DFT results

ruthenium metal [P6_3/mmc], Cl-O pair (Cl off-centre on a vacant Ru site and interstitial O), 96-site supercell, 2.18 Å apart, sharing no host neighbours, Cl beside 3 Ru, O beside 3 Ru by r2SCAN -> nearest O–Ru separation 1.90 angstrom